Calculated properties

| formula | space group | functional | result |
|---|---|---|---|
| Mg3Ni4Al | No. 123 | DFT (r2SCAN) | Drude plasma energy ħΩ_p 5.08 eV; root-mean-square Fermi velocity 5.78 ×10⁵ m/s; resistivity–mean free path product (ρλ) 12.1 ×10⁻¹⁶ Ω m²; ωp,min 4.93 eV; maximum Drude plasma frequency 5.39 eV; ρλ product along the best axis 11.8 ×10⁻¹⁶ Ω m² |
| Y3RuZn | Fmmm | DFT (r2SCAN) | Drude plasma energy ħΩ_p 3.04 eV; root-mean-square Fermi velocity 3.37 ×10⁵ m/s; resistivity–mean free path product (ρλ) 19.4 ×10⁻¹⁶ Ω m²; ωp,min 2.67 eV; maximum Drude plasma frequency 3.37 eV; ρλ product along the best axis 17.0 ×10⁻¹⁶ Ω m² |
| CaBi2TaO8 | No. 65 | DFT (r2SCAN) | Drude plasma energy ħΩ_p 2.56 eV; root-mean-square Fermi velocity 4.83 ×10⁵ m/s; resistivity–mean free path product (ρλ) 36.8 ×10⁻¹⁶ Ω m²; ωp,min 1.11 eV; maximum Drude plasma frequency 3.23 eV; ρλ product along the best axis 22.8 ×10⁻¹⁶ Ω m² |
| MnFe7 | Im-3m | DFT (r2SCAN) | Drude plasma energy ħΩ_p 5.71 eV; root-mean-square Fermi velocity 5.11 ×10⁵ m/s; resistivity–mean free path product (ρλ) 9.38 ×10⁻¹⁶ Ω m²; transport spin polarisation 48 % |